r2SCAN+D3(BJ) gives ScSb3Se4Te2 (Cm) (-3% strain along [010], no Poisson relaxation) a calculated band gap of 0.55 eV.

LDA (VWN) predicts that intermetallic Fe3In (P63/mmc) (parallel (FM) spin order) has a density of states within about 0.2 eV of the Fermi level of 0.717 states/eV per atom, a spin polarisation near the Fermi level of -15.11 % and a largest spin moment on one atom of 2.189 μB.

PET-OMat-S (machine-learned potential) gives LaFe2C2 (lanthanum iron carbide) (I4/mmm) an elastic constant C44 of 50.91 GPa, a Poisson's ratio (Hill average) of 0.298, a longitudinal speed of sound in a polycrystal of 5.614 km/s, a transverse speed of sound in a polycrystal of 3.010 km/s and an elastic Debye temperature of 432.6 K.

DFT (r2SCAN) gives IrRh3Pt12 (Imm2) a formation energy of 0.27 eV/atom.

hybrid DFT (HSE06) gives Sr3TiFe2O9 (strontium titanium iron oxide) (P4/mmm) (-1.6% axial strain in the [110] direction) a calculated band gap of 0.00 eV.

MACE-MPA-0 (machine-learned potential) predicts that BiZnSbO (P4/nmm) has a shear modulus (Hill average) of 20.12 GPa, a Young's modulus (Hill average) of 55.41 GPa, an elastic constant C11 of 114.1 GPa, an elastic constant C12 of 58.71 GPa, an elastic constant C13 of 62.33 GPa and an elastic constant C33 of 86.02 GPa.

DFT-PBEsol gives cubic Y2O3 (Ia-3) a calculated band gap of 4.11 eV. In experiments on it, the band gap is 5.6 eV (approximate).

DFT (r2SCAN) predicts that Ba2CaSe2F2 (P-4m2) has a shear modulus (Hill average) of 19.46 GPa, a Young's modulus (Hill average) of 50.96 GPa, an elastic constant C11 of 83.14 GPa, an elastic constant C12 of 18.02 GPa and an elastic constant C13 of 32.80 GPa.

DFT (r2SCAN) gives Tl2SeCl4Br2 (I4/mmm) a calculated band gap of 2.22 eV.

HSE06+D3 gives C6Br6 (P21/c) ((100)-plane biaxial strain: -0.75%) a calculated smallest direct gap of 3.678 eV, a hole mass (harmonic mean over directions) of 2.236 m_e, an energy relative to the unstrained cell of 0.145 meV/atom and a mean in-plane stress, positive in tension of -0.090 GPa.

DFT (r2SCAN) gives Ba2Pt4GeSb3 (P-4m2) (under biaxial strain of +2.4% in the (110) plane, other dimensions fixed) a mean distance to the nearest neighbour of 2.881 Å, a shortest distance from Pt to its first shell of neighbours of 2.673 Å and a longest distance from Pt to its first shell of neighbours of 2.866 Å.

PBEsol+SOC gives Sc4BiSe3 (scandium bismuth selenide) (Pmmm) (-1.2% axial strain in the [010] direction) a density of states within about 0.2 eV of the Fermi level of 0.579 states/eV per atom.

DFT-PBEsol gives BaNiPdP4 (I-4m2) a lowest optical phonon at the zone centre (negative if imaginary) of 83.00 cm⁻¹.

PET-OMAD-S (machine-learned potential) gives CaTl2MoWO8 (R3m) an elastic constant C11 of 58.44 GPa, an elastic constant C12 of 25.76 GPa, an elastic constant C13 of 35.91 GPa, an elastic constant C33 of 105.5 GPa and an elastic constant C44 of -18.67 GPa.

DFT (LDA) gives Sc2Al3SiGe (P-1) (P-1 order with 0% unlike pairs) a calculated band gap of 0.00 eV.

DFT (r2SCAN) gives intermetallic NbCo4Ti5 (P4/mmm) a net magnetic moment of 0.33 μB/atom.

DFT-PBEsol predicts that ZrNbAg12Sb2 (zirconium niobium silver antimonide) (I4/mmm) (remark: without LO-TO splitting) has a highest zone-center phonon frequency of 177 cm-1.

DFT-PBEsol gives Y2ScGaN4 (yttrium scandium gallium nitride) (C2/m) a volume of 12.4 Å³/atom.

TM gives Hf3PtTe8 (hafnium platinum telluride) (P-3m1) a density of states within about 0.4 eV of the Fermi level of 0.276 states/eV per atom.

hybrid DFT (HSE06) gives In4AlP2Sb3 (C2) a calculated smallest direct gap of 0.897 eV and a hole mass (harmonic mean over directions) of 0.133 m_e.

r2SCAN+SOC predicts that Lu2Cu2SrPbS6 (Amm2) has a mean electron effective mass of 1.30 m_e.

hybrid DFT (HSE06) gives ScBiO4 (Cmmm) a lattice constant a of 6.709 Å, a lattice constant b of 6.979 Å, a lattice constant c of 3.264 Å, a density of 6.910 g/cm³, a mean distance to the nearest neighbour of 2.076 Å and a shortest distance from O to its first shell of neighbours of 2.043 Å.

DFT (r2SCAN) predicts that SiO2 (P21/c) ((001)-plane biaxial strain: -2%) (remark: doubtful) has a lowest optical phonon at the zone centre (negative if imaginary) of 29.00 cm⁻¹.

DFT (r2SCAN) predicts that intermetallic Ni2CuAl5 (P2) (at the lattice parameters of Ni2AgAl5) has a density of states within about 0.2 eV of the Fermi level of 0.317 states/eV per atom.

DFT (r2SCAN) predicts that InGa2BSb4 (R3m) (pressurized to 2 GPa) has a calculated band gap of 0.00 eV.

GFN1-xTB (tight binding) gives NbPd7 (Fm-3m) (at 3 GPa) a shear modulus (Hill average) of 43.22 GPa, a Young's modulus (Hill average) of 118.7 GPa, an elastic constant C11 of 191.9 GPa, an elastic constant C12 of 138.3 GPa, an elastic constant C44 of 59.57 GPa and a Poisson's ratio (Hill average) of 0.373.

LAK predicts that TaNi3Si5 (tantalum nickel silicide) (Imm2) (remark: doubtful: it includes the strain energy of another functional's geometry) has a formation energy of -0.16 eV/atom.

HSE06+D3(BJ) gives C12H12N2Te2 (P-1) (pressurized to 1 GPa) (remark: doubtful: the cell isn't fully relaxed) a calculated band gap of 2.05 eV.

DFT-PBEsol predicts that intermetallic FeIr6Al (P4/mmm) (uud spin arrangement) has a density of states within about 0.4 eV of the Fermi level of 0.950 states/eV per atom, a spin polarisation near the Fermi level of 5.31 % and a largest spin moment on one atom of 2.224 μB.

DFT (r2SCAN) gives HgZn6Te7 (mercury zinc telluride) (I-4m2) a formation energy of -0.51 eV/atom.

DFT (r2SCAN) predicts that Ga5N2PSb2 (R3m) (pressurized to 10 GPa) has a volume of 16.6 Å³/atom.

DFT (r2SCAN) gives La4Cd4SiGe3 (C2) a lowest optical phonon at the zone centre (negative if imaginary) of 31.46 cm⁻¹.